DFT-PBEsol gives the band of the Si-H stretch of SiH bonded to Ge and two Si (one mode per cell) at the reacting site after the step Cl* + H* → HCl(g) (at two bonded surface atoms (Si-Cl and Ge-H)) on Si(110) surface with all other sites capped by H (supercell cross-section 1.3 nm²) (remark: not checked against measurements; the product may have lower forms) an infrared intensity (per cell, field normal to the surface) of 6.7 km/mol. rev-vdW-DF2 gives the band of the rock of CH3 bonded to N (the 3rd highest in wavenumber of 4 such; one mode per cell) at the reacting site after the step O-H* + O-Hf(C5H5)(NMe2)2* → (O)2Hf(C5H5)(NMe2)* + HNMe2 (earlier: HfCp(NMe2)3 binds at O-H and loses NMe2 as HNMe2) on amorphous SiO<sub>2</sub> with a surface OH density of 4.1 nm⁻² (supercell cross-section 1.5 nm²) (remark: not checked against measurements; one small patch, and a learned potential made the glass; the product may have lower forms) an infrared intensity (per cell, field normal to the surface) of 0.1 km/mol. DFT-PBEsol gives the band of the antisymmetric Si-C stretch of CH3 bonded to Si (mixed with the rock of CH3 bonded to Si; one mode per cell) at the reacting site after the step N-H* + SiMe3Cl → N-SiMe3* + HCl on β-Si<sub>3</sub>N<sub>4</sub>(0001) with surface densities of 6.0 nm⁻² for NH<sub>2</sub> and 6.0 nm⁻² for NH (supercell cross-section 1.5 nm²) (remark: not checked against measurements; the product may have lower forms; rough, from few k-points) an infrared intensity (per cell, summed over both in-plane directions) of 1.9 km/mol. rev-vdW-DF2 predicts that the band of the bend of CH bonded to two C (the 4th highest in wavenumber of 9 such; 2 modes per cell) at the reacting site after the step OH* + aniline → NHPh* + H2O on hydroxylated (-111)-oriented monoclinic HfO<sub>2</sub> surface with 2.3 × 10¹⁴ terminal and 2.3 × 10¹⁴ bridging OH per cm² (supercell cross-section 1.3 nm²) (remark: not checked against measurements; the product may have lower forms) has an infrared intensity (per cell, field normal to the surface) of 1.9 km/mol.